crystal	method	remark	surface reaction energy ΔE, each adsorbate in its own cell [eV]
loss of the CH3NC(CH3)NCH2 ligand from Ru(CH3NC(CH3)NCH2)* to the Ru(10-11) surface, leaving Ru*	rev-vdW-DF2	this method puts whole depositions too far uphill	-0.34
the reaction BH2Br* → BHBr* + H* on Mo(321)	RPBE//rev-vdW-DF2	not checked against measurements	0.00